DFT results

Ti4InAlC2 (P-6m2) was studied in MACE-MPA-0 (machine-learned potential), where its elastic stiffness coefficient c44 equals 78.76 GPa. SnZnTe2 (#166) was studied in PET-OMAD-S (machine-learned potential), where its elastic stiffness coefficient c44 equals 23.57 GPa. Ru4Ge3Si (#146) was studied in PET-OMat-S+D3(BJ) (machine-learned potential), where its elastic stiffness coefficient c44 equals 71.00 GPa, its Poisson's ratio ν_H in the Hill approximation equals 0.308, its longitudinal sound velocity v_l (polycrystalline) equals 5.568 km s⁻¹, its polycrystalline transverse sound velocity equals 2.931 km s⁻¹ and its Debye temperature from elastic constants equals 406.7 K. Within PET-MAD-S 1.6 (machine-learned potential), Li6CSe (#187) is found to have an elastic stiffness coefficient c44 of 15.68 GPa. chalcopyrite MgSiAs2 (#122) was studied in MACE-MPA-0 (machine-learned potential), where its elastic stiffness coefficient c44 equals 37.74 GPa, its Poisson's ratio ν_H in the Hill approximation equals 0.336, its longitudinal sound velocity v_l (polycrystalline) equals 5.411 km s⁻¹, its polycrystalline transverse sound velocity equals 2.687 km s⁻¹ and its Debye temperature from elastic constants equals 311.1 K. FeCoNi (I4mm) was studied in EAM (force field), where its elastic stiffness coefficient c44 equals 118.0 GPa and its Poisson's ratio ν_H in the Hill approximation equals 0.370. Experiment gives FeCoNi (Fm-3m) a Poisson's ratio of 0.35 (polycrystal). MgZnGe2O6 (R3) was studied in SevenNet-l3i5 (machine-learned potential), where its elastic stiffness coefficient c44 equals 47.25 GPa, its Poisson's ratio ν_H in the Hill approximation equals 0.309, its longitudinal sound velocity v_l (polycrystalline) equals 6.889 km s⁻¹, its polycrystalline transverse sound velocity equals 3.624 km s⁻¹ and its Debye temperature from elastic constants equals 555.9 K. HfMo3N4 (#164) was studied in SevenNet-0 (machine-learned potential), where its elastic stiffness coefficient c44 equals 108.5 GPa, its Poisson's ratio ν_H in the Hill approximation equals 0.349, its longitudinal sound velocity v_l (polycrystalline) equals 7.081 km s⁻¹, its polycrystalline transverse sound velocity equals 3.413 km s⁻¹ and its Debye temperature from elastic constants equals 520.3 K.